According to HSE06, rhombohedral ordered PbS0.75Se0.25 (R-3m) has a calculated maximum gap around the Fermi energy of 0.731 eV and a calculated highest occupied to lowest unoccupied eigenvalue gap of 0.731 eV.

According to PBEsol, a neutral In-on-Al antisite (site 3 of 5) in InAl5PAs5 (Cm) (36-atom cell, from the pure elements) has a formation energy E_f of 0.54 eV.

At the MACE-MPA-0 (machine-learned potential) level, Si5C3Ge2 (Cm) shows an elastic-constant Debye temperature T_D of 539.9 K.

At the PBE+D3(BJ) level, a neutral F interstitial in Janus SnSSe (P3m1) (27-atom cell, from the pure elements) shows a formation energy E_f of -1.17 eV.

At the PBE level, monoclinic Pb4O2SeTe (P2/m) shows a heat of formation of -0.59 eV atom⁻¹.

At the PBE level, orthorhombic Sc3SN2 (Immm) shows a crystal density of 3.969 g cm⁻³, a mean nearest-neighbour (NN) spacing of 2.254 Å, an a of 3.296 Å, a b lattice parameter of 4.878 Å, a unit-cell edge length c of 10.15 Å and an avg. distance from S to its 6 NNs of 2.519 Å.

At the PBE level, the (010) surface of monoclinic ordered Hf0.5Ti0.5O2 (P21/m) (3.6 Å thick) shows an IP of 7.80 eV.

When Ta2O5 (phase not stated) is measured, the electron affinity is 3.3 eV. According to PBE, the (010) surface of orthorhombic Ta2O5 (ditantalum pentoxide) (Cmmm) (13.1 Å thick) has a CBM depth below vacuum of 4.61 eV.